Simulation summary

DFT (r2SCAN) predicts that ZrGe2 (space group Cmcm) has a density of 7.17 g/cm³, a cohesive energy of 5.11 eV/atom and a states at Fermi level of 0.259 per eV per atom. DFT (PBEsol) predicts that RbTi3N4 (space group R-3m) has a density of 5.24 g/cm³, an energy above competing phases of 81 meV/atom and a states at Fermi level of 0.32 per eV per atom. DFT (r2SCAN) gives MgGa2SnN4 (space group No. 7) a density of 5.59 g/cm³, an energy above competing phases of 14 meV/atom and a cohesive energy of 4.27 eV/atom. DFT (r2SCAN) predicts that Zr19TiSnSb12N3 (space group No. 1) has a density of 7.64 g/cm³, an energy above competing phases of 42 meV/atom, a cohesive energy of 5.44 eV/atom and a states at Fermi level of 0.55 per eV per atom. r2SCAN+rVV10 predicts that Y2Se3 (space group Fddd) has a density of 4.81 g/cm³, an energy above competing phases of -73 meV/atom and a cohesive energy of 5.55 eV/atom. As measured, it has a density of 5.13 g/cm³. DFT (r2SCAN) gives V14Cd3C7 (space group No. 160) a density of 6.58 g/cm³, an energy above competing phases of 34 meV/atom, a cohesive energy of 5.55 eV/atom and a states at Fermi level of 0.48 per eV per atom. DFT (r2SCAN) predicts that Ca8Pa7TeF48 (space group No. 107) has a density of 3.53 g/cm³, an energy above competing phases of 119 meV/atom and a cohesive energy of 5.61 eV/atom. DFT (r2SCAN) gives NaScPd2 (space group No. 225) a density of 6.69 g/cm³, a cohesive energy of 3.81 eV/atom and a states at Fermi level of 0.431 per eV per atom. DFT (r2SCAN) gives Mg4NiO5 (space group No. 43) a density of 4.15 g/cm³, an energy above competing phases of 82 meV/atom and a cohesive energy of 5.11 eV/atom. DFT (r2SCAN) predicts that Li3PSe4 (space group No. 31) has a density of 3.29 g/cm³, an energy above competing phases of 14 meV/atom and a cohesive energy of 3.18 eV/atom. DFT (r2SCAN) gives Co2NiPt3 (space group No. 12) a density of 15.69 g/cm³, an energy above competing phases of 49 meV/atom, a cohesive energy of 5.28 eV/atom and a states at Fermi level of 0.65 per eV per atom. r2SCAN+rVV10 predicts that Co3SnBi (space group No. 62) has a density of 10.55 g/cm³, an energy above competing phases of 256 meV/atom, a cohesive energy of 3.94 eV/atom and a states at Fermi level of 0.25 per eV per atom. r2SCAN+rVV10 predicts that In2AlSb3 (space group No. 119) has a density of 5.26 g/cm³, an energy above competing phases of 8 meV/atom and a cohesive energy of 3.11 eV/atom. r2SCAN+rVV10 gives chalcopyrite BeCN2 (space group No. 122) a density of 3.35 g/cm³, an energy above competing phases of 112 meV/atom and a cohesive energy of 5.83 eV/atom. DFT (r2SCAN) predicts that ErMn2Si2 (space group No. 139) has a density of 7.15 g/cm³, an energy above competing phases of -56 meV/atom and a states at Fermi level of 0.37 per eV per atom. DFT (r2SCAN) predicts that NbPtAl (space group Imma) has a density of 11.08 g/cm³, an energy above competing phases of 22 meV/atom, a cohesive energy of 6.03 eV/atom and a states at Fermi level of 0.31 per eV per atom. r2SCANh predicts that Ba7ZnNb16O48 (space group No. 6) has a density of 5.50 g/cm³ and an energy above competing phases of 27 meV/atom. r2SCANh gives Zn8Ge6IrNbO24 (space group No. 2) (without spin polarization) a density of 7.10 g/cm³. DFT (r2SCAN) predicts that Ba3SrZr4O11Te (space group P4/nmm) has a density of 5.86 g/cm³, an energy above competing phases of 81 meV/atom and a cohesive energy of 6.59 eV/atom. DFT (r2SCAN) gives SrBi2O4 (space group No. 139) a density of 7.45 g/cm³, an energy above competing phases of 77 meV/atom and a cohesive energy of 4.31 eV/atom. In the lab, SrBi2O4 (C2/m) shows a density of 7.392 g/cm³ (from XRD lattice parameters). DFT (r2SCAN) gives Ti3WC3N (space group Pm-3m) a density of 7.86 g/cm³, an energy above competing phases of 33 meV/atom, a cohesive energy of 7.23 eV/atom and a states at Fermi level of 0.34 per eV per atom. DFT (r2SCAN) predicts that CsMg(BF4)3 (space group No. 148) has a density of 2.52 g/cm³, an energy above competing phases of 9 meV/atom and a cohesive energy of 5.12 eV/atom. DFT (r2SCAN) gives Pd2AuGe (space group No. 62) a density of 12.41 g/cm³, a cohesive energy of 4.16 eV/atom and a states at Fermi level of 0.339 per eV per atom. DFT (r2SCAN) gives Lu2O2Te (space group No. 139) a density of 9.36 g/cm³, an energy above competing phases of 12 meV/atom and a cohesive energy of 6.48 eV/atom. DFT (r2SCAN) gives Zr2CO (space group No. 227) a density of 6.90 g/cm³, an energy above competing phases of 24 meV/atom, a cohesive energy of 7.43 eV/atom and a states at Fermi level of 0.23 per eV per atom. r2SCAN+rVV10 predicts that HgMo2Te4 (space group No. 164) has a density of 8.21 g/cm³, an energy above competing phases of 10 meV/atom and a cohesive energy of 3.50 eV/atom. DFT (PBEsol) gives CaLa3Ga4 (space group Pmmn) a density of 5.82 g/cm³ and a states at Fermi level of 0.77 per eV per atom. r2SCAN+rVV10 gives Sc2Te (space group No. 12) a density of 4.59 g/cm³, an energy above competing phases of 215 meV/atom, a cohesive energy of 4.36 eV/atom and a states at Fermi level of 0.70 per eV per atom. DFT (r2SCAN) gives Ca2HgO2(O2) (space group No. 166) a density of 5.16 g/cm³ and a cohesive energy of 4.25 eV/atom. r2SCAN+rVV10 gives CsAgHfTe3 (space group Cmcm) a density of 6.76 g/cm³, an energy above competing phases of 38 meV/atom and a cohesive energy of 3.92 eV/atom. DFT (r2SCAN) gives MnP-type MoAs (space group No. 62) a density of 8.72 g/cm³, an energy above competing phases of 43 meV/atom, a cohesive energy of 4.51 eV/atom and a states at Fermi level of 0.51 per eV per atom. DFT (r2SCAN) predicts that Bi6Al5IrTe6O36 (space group No. 150) has a density of 7.15 g/cm³, an energy above competing phases of 12 meV/atom and a cohesive energy of 4.57 eV/atom.